Simulation summary

At the DFT-r2SCAN level, As on N's site next to a vacancy of N in wurtzite GaN (P63mc) (in the lowest form on its migration path) (remark: a rival form or path lies close; not checked against measurements) shows a ΔV_rel (q = +1, EF = EV) of 16.0 Å^3 and a relaxation volume for q = +1, EF at the CBM of 21.7 Å^3.
At the rev-vdW-DF2 level, AlCl₂ on Rh(111) (remark: some starts fell apart, so it may be short-lived) shows a q_Bader(ads) of 0.67 e, a change in work function due to adsorption of one adsorbate per 1.01 nm² of 0.39 eV and an ω_max of the adsorbate (harmonic) of 531 cm-1.
According to RPBE on r2SCAN+rVV10 geometries, a shorted capacitor of tetragonal (P4mm) KNbO3 (001) between Ag(001) electrodes (16 cation planes thick, ending in NbO2 below and KO above, fcc Ag strained to fit the film, abrupt single-domain model, polarized toward the top interface, reached by spontaneous reversal from the opposite polarity) (remark: not checked against measurements; sensitive to the k-mesh; carriers spilled into the film in r2SCAN+rVV10, so barriers and fields reflect a pinned band edge, not the interface) has an out-of-plane internal field E_int in the film (positive if parallel to the polarization) of 3.6 MV/cm.
According to DFT-HSE06, interstitial O in a non-crystalline In-Ga-Zn mixed oxide (In:Ga:Zn = 2:1:2 by moles of metal) (at a site where it rests at charge 0 as a peroxide ion, with O bonded to Zn at 1.99 Å, Zn at 2.05 Å, and O bonded to Ga at 2.10 Å, In at 2.24 Å, Zn at 2.25 Å) (remark: a learned potential made the glass; not checked against measurements, and a related check on crystals missed; a single hole may be bound too weakly; one site in one model) has a (0/1-) acceptor level below the conduction band of 0.17 eV, a (1-/2-) double acceptor level below the conduction band of 1.22 eV, a (0/1-) acceptor level above the valence band of 2.06 eV and a (1-/2-) double acceptor level above the valence band of 1.02 eV.
According to LAK on r2SCAN geometries, an O atom (bonded to 4 Ga; to 3 Ga without the defect; 2.58 Å from the defect) at interstitial H (charge -1; as H on metal; nearest metals Ga at 1.6 Å, Ga at 2.5 Å, Ga at 2.6 Å, Ga at 2.8 Å and Ga at 3.7 Å) in amorphous-phase Ga₂O₃ (remark: such values missed their lab check; a learned potential made the glass; usually not the lowest form at this charge; includes a lasting rearrangement of the glass) has a ¹⁷O QCC (C_Q) of 2.32 MHz.
At the DFT-r2SCAN level, an added Ru atom in a-Hf₂Si₂O₅N₂ (charge state +1, EF at midgap, averaged over the lowest-energy site of each cell) (remark: not checked against measurements; a learned potential made the glass) shows a solution energy with bulk ruthenium as the reference state of 2.72 eV and a solution energy relative to a free ruthenium atom of -3.55 eV.
At the DFT-PBEsol level, Wᵢ in zincblende Ge₀.₅Si₀.₅ (modeled as ordered, uncharged defect) (remark: from a small supercell, whose images affect the defect strongly; the force constants are rough) shows a k_stretch(W–Si) for the 4 nearest Si atoms of 6.2 eV/Å² and a k_stretch(W–Ge) for the 6 nearest Ge atoms of 2.9 eV/Å².
According to PBEsol + Boltzmann transport, ScAl(110) (CsCl structure type) with a single H atom adsorbed per surface supercell (cell cross-section parallel to the surface: 128 Å²) (remark: the same calculation in r2SCAN missed its lab check on pure metals; the bare face reconstructs in this cell) has a fraction of drift momentum lost in surface scattering, 1 - p (0 if specular) of 0.135, a direction-averaged (ρ − ρ_bulk)·d per surface of a thick film of 5.12 μΩ cm nm, a one surface's contribution to (ρ − ρ0)d in a thick film with current along [001] of 4.02 μΩ cm nm, a one surface's contribution to (ρ − ρ0)d in a thick film with current along [1-10] of 6.16 μΩ cm nm, an effective diffuse-scattering area per defect of 11.5 Å² and an increase in ρt over the clean surface, normalized to 1 defect per nm² of 4.37 μΩ cm nm.